First-principles data

| crystal | case | theory | remark | result |
|---|---|---|---|---|
| one Sc atom replacing one Al atom 4.0 Å under the Al-terminated (110) face of Al3Ta | - | BEEF-vdW on rescaled rev-vdW-DF2 geometries | the same calculation in rev-vdW-DF2 missed its lab check on pure metals | substitution energy (Sc taken from solid Sc, Al returned to solid Al) 0.68 eV |
| beta-Si3N4 | Tc_Si, M_tot = 0 μ_B at q = -3, M_tot = 1 μ_B at q = -4, metastable state at q = -4 | r2SCAN | one charge is never the lowest (negative U); an unsure charge correction; one charge would lose its carrier to a band; such energies were too low in their lab check | vertical photoionization energy (electron release from charge -4) 1.02 eV; vertical emission energy if radiative (hole capture at charge -4) 3.97 eV |
| pre-reaction complex of the gas-phase ligand exchange MoO2(CH3)Cl + Al(CH3)3 → MoO2(CH3)2 + Al(CH3)2Cl | 2S+1 = 1 | r²SCAN-D4//ωB97X-D3(BJ) | not checked against measurements | enthalpy at 298 K relative to the separated reactants -80.3 kJ/mol |
| surface step Al(C2H5)3I* + Cu* → Al(C2H5)2I* + Cu(C2H5)* on the Al/Cu-terminated (101) surface of θ-CuAl2 | - | harmonic transition-state theory on r²SCAN+rVV10//rev-vdW-DF2 | the same calculation in rev-vdW-DF2 missed its lab check on barriers; a lower path, on which other bonds change too, may exist; only an estimate, as no saddle converged | log10 of the forward rate constant in s⁻¹ (200 °C, per site at unit coverages) 6.7; log10 of the forward rate constant in s⁻¹ (300 °C, per site at unit coverages) 7.7; log10 of the forward rate constant in s⁻¹ (400 °C, per site at unit coverages) 8.4 |
| ZnO | N_i, q = +1, S = 2/2, without phonon–carrier scattering, orientational average | HSE06 (partly with r²SCAN force constants) + T-matrix and Boltzmann transport | the same calculation in r2SCAN missed its lab check on dopants that give free carriers; the defect's scattering is probably a little low; leaves out scattering by the defect's spin or reorientation; from a small supercell, whose images affect the defect strongly | lattice thermal conductivity at 300 K (1e17 defects/cm³) 54.1 W/(m K); lattice thermal conductivity at 300 K (1e18 defects/cm³) 53.9 W/(m K); lattice thermal conductivity at 300 K (1e19 defects/cm³) 51.8 W/(m K); lattice thermal conductivity at 300 K (1e20 defects/cm³) 40.5 W/(m K); lattice thermal conductivity at 300 K (1e21 defects/cm³) 20.6 W/(m K) |
| wurtzite-structure GaN containing 12.5 at.% strontium and 12.5 at.% zirconium relative to total cations | no applied stress, one quasirandom Ga36Sr6Zr6N48 supercell, lowest-energy route found for polarity inversion of 48 f.u., path unconstrained | PBEsol | not checked against measurements | switching barrier 65.6 meV per formula unit |
| the aqueous equilibrium [TeO(C2O4)(OH)3]⁻ + H2O ⇌ [TeO(C2O4)(OH)4]²⁻ + H⁺ | ligand, in any protonation state: oxalate | LC-ωPBE-D3(BJ)/SMD//B3LYP-D4 with no outer waters and a literature proton hydration energy | the same calculation in ωB97M-V/SMD missed its lab check; the method's mean absolute error on like measurements is 4.1 log units | pKa at 25 °C 10.6 |
| amorphous 2:1:3 indium-gallium-zinc oxide | O atom (bonded to 4 Zn; 3.21 Å from the defect) at an O vacancy holding one H (charge -1; as H on metal; the missing O was bonded to 3 In and 1 Zn; nearest metals In at 2.0 Å, In at 2.1 Å, Zn at 2.4 Å, Zn at 3.2 Å and Zn at 3.2 Å) | LAK on r²SCAN geometries | such values missed their lab check; a learned potential made the glass; it may ionize in a larger cell; metals trap two of the electrons, and in HSE06 such forms are almost never as stable as charge +1; includes a lasting rearrangement of the glass | quadrupole coupling C_Q of ¹⁷O 1.73 MHz |
| amorphous HfO2 with one added Zr atom | charge state q = +3, electron chemical potential at midgap, average over the cells' most stable sites | DD-PBE0 on r²SCAN geometries | not checked against measurements; a learned potential made the glass; charge or spin leaves the guest in some cells | solution energy (against a free Zr atom) -9.01 eV |
| P21/c-phase Hf0.5Zr0.5O2 with 6.25% of cation sites La, 6.25% of cation sites Gd and 3.12% of O sites vacant to compensate charge | fully relaxed Hf14Zr14La2Gd2O62 supercell, one special quasi-random structure | LDA | - | mean static permittivity (at fixed strain) 19.4; lowest principal static permittivity (at fixed strain) 16.5; middle principal static permittivity (at fixed strain) 20.3; highest principal static permittivity (at fixed strain) 21.2 |
| reaction Ir(MeCp)(cod)* → Ir(MeCp)* + cod* on Ir(100) | cod: 1,5-cyclooctadiene | harmonic transition-state theory on RPBE//rev-vdW-DF2 | the path may rise further; only an estimate, as no saddle converged | log10 of the forward rate constant in s⁻¹ (200 °C) -7.5; log10 of the forward rate constant in s⁻¹ (300 °C) -3.9; log10 of the forward rate constant in s⁻¹ (400 °C) -1.3; log10 of the backward rate constant in s⁻¹ (300 °C, per site at unit coverages) -28.3; log10 of the reaction probability per collision from the gas (300 °C) -22.9 |
| hydroxylated α-phase Al2O3(0001) at 15.3 bridging OH per nm² | reaction O-AlMeCl* + N2O → O-AlCl(OMe)* + N2 (oxidant's insertion; following O-H* + AlMe2Cl → O-AlMeCl* + CH4; the grafted Al is bonded to one O and two OH of the surface), calculated in a cell of 1.37 square nanometers | rev-vdW-DF2//r²SCAN+rVV10 | not checked against measurements | activation barrier (from the adsorbed state) 1.48 eV; transition-state energy (relative to the separated reactants) 1.15 eV; reverse barrier (from the adsorbed products) 4.62 eV; overall barrier (largest rise from any state to a later one, desorption included) 1.48 eV |